When Ag3InGa2Se6 (No. 12) is calculated with PET-OMAD-S (machine-learned potential), the enthalpy of formation is -0.3 eV per atom.

When HfZrTiPd2Ni2As4 (Pm) is calculated with r2SCAN, the enthalpy of formation is -0.8 eV per atom.

When V2CS2 (No. 164) is calculated with rMS-RPBEl (remark: doubtful: it includes the strain energy of another functional's geometry), the enthalpy of formation is -0.7 eV per atom.

When YSc2Hf3N6 (No. 12) is calculated with r2SCAN, the enthalpy of formation is -2.1 eV per atom.

We ran BEEF-vdW on CdZnHg2STe3 (Amm2) and found that its enthalpy of formation is -0.3 eV per atom.

When InGaAl4As6 (No. 8) is calculated with r2SCAN, the enthalpy of formation is -0.5 eV per atom.

We ran PBEsol on Bi2Sb6Te9S3 (No. 6) and found that its enthalpy of formation is -0.1 eV per atom.

When SnGe4S4Te (No. 160) is calculated with HSE06 (remark: doubtful: it includes the strain energy of another functional's geometry), the enthalpy of formation is -0.1 eV per atom.

When CsK2Li3Se3O12 (No. 44) is calculated with HSE06, the enthalpy of formation is -1.4 eV per atom.

When K2Sn4SeS7 (No. 1) is calculated with PBEsol, the enthalpy of formation is -0.6 eV per atom.

We ran PBEsol on HgPb3Te4 (No. 221) and found that its enthalpy of formation is -0.3 eV per atom.

We ran rev-vdW-DF2 on Hf3TaSe4Te4 (Cm) and found that its enthalpy of formation is -0.9 eV per atom.

When Hf2MoTi2S5Se5 (No. 8) is calculated with r2SCAN (remark: doubtful: it includes the strain energy of another functional's geometry), the enthalpy of formation is -1.3 eV per atom.

We ran r2SCAN on ordered Sc4Se1.5S1.5 (No. 12) and found that its enthalpy of formation is -1.6 eV per atom.

When WSnS3Te (No. 44) is calculated with r²SCAN+rVV10 (remark: doubtful: it includes the strain energy of another functional's geometry), the enthalpy of formation is -0.4 eV per atom.

When PdAl3 (No. 62) is calculated with r²SCAN+D3(BJ), the enthalpy of formation is -0.5 eV per atom.